Computed values

When gaseous cyclo[CH2CH2CHCHCHCHCHCH] (partial pressure 10 Pa in 100 Pa of N2) is calculated with unimolecular rate theory on PBE0-D3(BJ) (remark: the same calculation in ωB97M-V missed its lab check on main-group rates; faster routes may be missing), the log10 of an upper bound on the total one-step unimolecular decomposition rate in s⁻¹ (100 °C) is -14.2, the log10 of an upper bound on the total one-step unimolecular decomposition rate in s⁻¹ (200 °C) is -7.6, the log10 of an upper bound on the total one-step unimolecular decomposition rate in s⁻¹ (300 °C) is -3.4, the log10 of an upper bound on the total one-step unimolecular decomposition rate in s⁻¹ (400 °C) is -0.3 and the temperature at which an upper bound on the total one-step unimolecular decomposition rate reaches 0.01 s⁻¹ is 340 °C.